Simulation summary

Compound	Symmetry	System	Theory	Remark	Result
InGaZnO₄ in the amorphous state	-	reaction Ga-O + HCl → Ga-Cl + H-O of one molecule with one Ga-O bond, at one 1.87 Å bond picked for a low transition state, with the attacked Ga bonded to 5 O, and the leaving O to 2 Ga and 1 Zn at angles of 115° and 123° to the bond, before the molecule comes	r2SCAN+rVV10	a learned potential made the glass	partial charge of the attacked gallium from Bader analysis 1.94 e; AIM charge on the departing oxygen atom -1.29 e
amorphous In-Ga-Zn oxide (In:Ga:Zn = 1:1:2)	-	O atom (bonded to 3 In and 1 Zn; 2.56 Å from the defect) at an O vacancy holding one H (charge -1; as H on metal; the missing O was bonded to 1 In, 1 Ga and 2 Zn; nearest metals In at 1.6 Å, Ga at 1.6 Å, Zn at 2.5 Å, Ga at 2.9 Å and Zn at 2.9 Å)	HSE06 on r2SCAN geometries	such values missed their lab check; a learned potential made the glass; metals trap two of the electrons, and in HSE06 such forms are almost never as stable as charge +1; the sign means little, as η is near 1	¹⁷O QCC (C_Q) -2.06 MHz
the reaction HCN* → CN* + H* on Si-terminated Mo3Si(110) precovered with 17.7 Si per nm²	-	1.35 nm² cell	optB88-vdW//rev-vdW-DF2	not checked against measurements; the surface itself rearranges; the layer rearranges into a lower form than its reference; the search may have missed a lower arrangement of the layer	reaction energy relative to isolated adsorbed species, without coadsorbate interactions 0.34 eV
Mn on the Ru sublattice at the Σ7 (321)[1̄11] symmetric tilt GB of CsCl-ordered RuAl	-	Ru substitutional site, 1.2 Å off the boundary plane, 1 solute/1.00 nm²	r²SCAN	not checked against measurements	impurity segregation energy with respect to a substitutional lattice site in bulk RuAl (negative if bound) -0.08 eV
OH-terminated α-Al₂O₃(11̄02) with terminal and bridging OH densities of 4.1 and 4.1 nm⁻², respectively	-	S atom (in C2H5S; bonded to C, and to Al of the surface; accepting 2 H bonds from O) of reacted EtSH (split into C2H5S (on Al) and H (on O)), 0.82 nm⁻² coverage	r2SCAN+rVV10	other products may be lower	d(S–C) 1.84 Å; adsorbate–substrate bond distance d(S–Al) 2.38 Å; smallest hydrogen–acceptor separation in hydrogen bonds donated to this atom by oxygen 1.82 Å; height relative to the topmost heavy atom of the surface before adsorption 0.7 Å
bare Co(0001)	-	surface Co atom (bonded to H and 9 Co, and to Si of the adsorbate; 0.1 Å above the adsorbate-free surface's top heavy atom; one of 3 alike) beside reacted SiH3Cl (split into ClH2Si (on Co) and H (on Co)), coverage 1.19 per nm²	PBEsol ΔSCF on r2SCAN+rVV10 geometries	its lab check passed, but had no case like this; other products may be lower; about the mean of a spin-split line	cobalt 2p3/2 core-electron binding energy shift (ΔCEBE) from the same level in the substrate 0.00 eV
metal-ferroelectric-metal stack of (001)-oriented Pca2_1 Hf₀.₅Zr₀.₅O₂ and Si-terminated CoSi₂(001) at zero bias	-	8 cation planes thick, ordered alloy, fluorite-type CoSi2 strained to fit the film, abrupt single-domain model, polarization counted from cubic fluorite, with 1 O added for each outermost cation at its top interface, polarized toward the top interface, planes counted from the interface that the polarization points away from	r2SCAN+rVV10	not checked against measurements; the electrode is strained by up to 5.1%; an electrode reconstructed	out-of-plane polar displacement of cations relative to anions in cation layer 8 0.27 Å
amorphous Ga-Zn oxide (Ga:Zn = 1:5)	-	Zn atom (bonded to 4 O; 3.19 Å from the defect) at interstitial H (charge +1; as a hydroxyl; nearest metals Zn at 2.4 Å, Zn at 2.5 Å, Zn at 2.5 Å, Zn at 2.6 Å and Zn at 2.8 Å)	r²SCAN	not checked against measurements; a learned potential made the glass; includes a lasting rearrangement of the glass; without the cell's charged background, about 0.2 eV higher per unit of positive charge; with the core hole its sign may differ	initial-state ΔBE(Zn 1s) vs. the Zn mean in the defect-free film -0.06 eV; Zn 1s binding energy shift in the initial-state approximation, relative to the same atom without the defect -0.24 eV
bixbyite Dy₂O₃	-	nickel at an interstitial site, optimal growth conditions for doping, Ni at 0 eV on a chemical-potential scale where the pure element is 0	r2SCAN with HSE06 band edges	a lower state may be missing; an unsure finite-size correction; the guest's 4f shell is frozen; not checked against measurements	energy of formation for net charge +4 with the electron chemical potential at the VBM -4.15 eV
gaseous GeH3(NEt2)	-	name: (diethylamino)germane	binary-encounter-Bethe (BEB) theory on G0W0 levels//ωB97X-D3(BJ)	not checked against measurements	electron ionization (EI) cross-section peak energy 70 eV
MgO	Fm3̄m, #225	scandium dopant on a magnesium site paired with a scandium dopant on a magnesium site, charge +1, spin 1/2, about D2h symmetry	r2SCAN on HSE06 geometries	-	total spin population on the Mg atoms 0.03 electrons; total spin population on the O atoms 0.18 electrons; total spin population on the Sc atoms 0.79 electrons
SiH₃SiHSiH₃_ad on the CoSi(100) facet terminated by both Co and Si and already bearing CO at a surface density of 3.4 nm⁻²	-	in-plane cell area 1.17 nm²	rev-vdW-DF2	this method missed its lab check on clean surfaces; an adsorbate has partly split	ΔE_form (ref. SiH₄(g) and H₂(g)) -3.07 eV; change in adsorption energy relative to the clean surface (positive = weaker binding) 0.43 eV
Si(111) terminated with one Cl per outermost Si atom	-	etch step (*Si)3SiCl + Br(g) → (*Si)2SiBrCl + *Si• (Br• breaking the Si-Si back bond), surface area of 1.15 nm² per cell	HSE06-D3(BJ)//r2SCAN+rVV10 with a CCSD(T) cluster correction	this method missed its lab check on barriers; semilocal DFT tends to lower or remove radicals' barriers	intrinsic barrier from the adsorbed state 1.44 eV; reverse activation energy 0.71 eV
oxygen vacancy with incorporated hydrogen near the interface between amorphous ZrO₂ and the amorphous Al₂O₃ beneath it	-	1.9 Å deep in a-Al₂O₃, measured from interface 1	HISS	one site in one model; a lower structure may be missing; the passivant doesn't stay bonded at the defect; includes a wider rearrangement of the stack; not checked against measurements	E_reaction (passivation, H₂ reservoir) at E_F = E_midgap of amorphous ZrO₂, negative for exothermic -0.64 eV
monoclinic ZrO₂	P2₁/c, #14	strontium dopant on a zirconium site paired with a vacancy on the oxygen sublattice, charge -1, spin 1/2, on the O site with 3 Zr at a mean 2.09 Å, about C1 symmetry, nucleus: Zr with 7 O at 2.04 to 2.29 Å, 3.53 Å from the atom with the most spin	PBEsol on HSE06 geometries	hardly checked against measurements for such a metal; the orbital term is left out, and may be large; the isotropic part lacks core polarization	⁹¹Zr anisotropic hyperfine coupling constant b (A∥ = a + 2b) -0.76 MHz
Ge–O bond breaking by H₃PO₄(aq) in the oxide of SiGe modeled as a Ge(OH)₃-OSiH₃ cluster	-	1 M etchant, 2 more waters treated explicitly, associative channel	PBE0-D3(BJ)/SMD//B3LYP-D4	this method missed its lab check	Gibbs free energy of the reactant complex relative to the separated reactants at 25 °C 12.1 kJ/mol; Gibbs free energy change at 25 °C from the separated reactants to transition state 1 (Ge-O bond-forming step) 21.1 kJ/mol; ΔG(INT1, adduct) at 25 °C relative to separated reactants 9.7 kJ/mol; G(INT2, adduct) − G(separated reactants) at 25 °C 37.3 kJ/mol; free energy of the third transition state (Ge-O bond breaking) with respect to the isolated reactants at 25 °C 40.5 kJ/mol; ΔG of the product complex vs. separated reactants (25 °C) 9.4 kJ/mol
alpha-quartz SiO2	P3221	Ge on Si's site next to a vacancy of O, net spin 1 μB at charge -1 and 0 μB at charge -2	DD-r2SCAN	the same atoms are lower as another defect; such values missed their lab check	vertical excitation energy from the defect level to the CBM, initial charge state -2 2.83 eV; vertical emission energy for radiative hole capture at charge state -2 7.75 eV
added Rh atom in a-TeO₂	-	charge state -1, E_F at midgap, averaged over the lowest-energy site of each cell	HSE06 on r2SCAN geometries	not checked against measurements; a learned potential made the glass	solution energy (atomic Rh reference) -3.30 eV
CH₂CHCH₂* → CH₂CHCH* + H* on the Al-terminated Ni₂Al₃(101̄1) surface	-	-	rev-vdW-DF2	this method missed its lab check	barrier height from the adsorbed reactant to the transition state 1.32 eV
tetragonal (P42/nmc) ZrO2 with Sn on 6.25% of the cation sites	-	clamped to the polar phase's (001) plane at 0% biaxial strain, in its own lowest orientation, one quasi-random Zr30Sn2O64 cell	LDA	the same calculation in r2SCAN+rVV10 missed its lab check	tr(ε^S)/3 (static, relative) 47.4; out-of-plane static permittivity at fixed strain, fourfold axis in plane 62.1; smallest principal component of the clamped static dielectric tensor 20.6; intermediate principal low-frequency dielectric constant at constant strain, ionic plus electronic 56.0; highest principal component of the static clamped-strain permittivity 65.6
In₂O₃ in the amorphous state	-	O atom (bonded to 4 In; 2.72 Å from the defect) at an O vacancy (charge 0; the missing O was bonded to 4 In; nearest metals In at 1.7 Å, In at 2.2 Å, In at 2.3 Å, In at 2.6 Å and In at 3.8 Å)	r²SCAN	such values missed their lab check; a learned potential made the glass; it may ionize in a larger cell; includes a lasting rearrangement of the glass; the sign means little, as η is near 1	¹⁷O QCC (C_Q) 4.09 MHz; EFG tensor asymmetry 0.95
grain boundary diffusion of Ga along the Σ5 (310)[001] symmetric tilt grain boundary in fcc Rh	-	-	r²SCAN	this method missed its lab check; may depend on the cell's width	activation energy Q for diffusion parallel to [001], incl. any defect formation 2.06 eV; activation energy difference relative to bulk diffusion, along the easiest direction -1.77 eV; Q_gb − Q_v + E_seg (minimum over directions, E_seg < 0 for segregation) -2.07 eV
4H-SiC	-	magnesium dopant on a silicon site paired with a sulfur dopant on a carbon site, 4H polytype, charge +1, C3v symmetry, local vibrational mode: the 2nd highest of 2, mostly of atoms other than the defect's Mg, in a phonon gap	r²SCAN	its lab check passed, but had no case like this; a nearby empty level may soften the modes too much	harmonic wavenumber 659 1/cm; harmonic vibrational frequency (96-site supercell, single k-point) 664 1/cm; harmonic vibrational frequency with carbon-13 substituted for carbon-12 at a neighbouring site 2.07 Å from the defect's magnesium atom 647 1/cm
the aqueous cleavage of the Si-N bond of Si(NHSiH3)(NH2)2-NHSiH3 (a cluster model of silicon nitride) by H2F3⁻	-	3 further explicit waters, etchant at 1 mol/L, associative path	PBE0-D3(BJ)/SMD//B3LYP-D4	this method missed its lab check; the change with temperature is unreliable; probably overstates the barrier, as another protonated group would leave first; ωB97M-V's Si-N barriers are far below those from measured etch rates	log₁₀(k_TST/s⁻¹) per bond (80 °C, [etchant] = 1 M) 5.9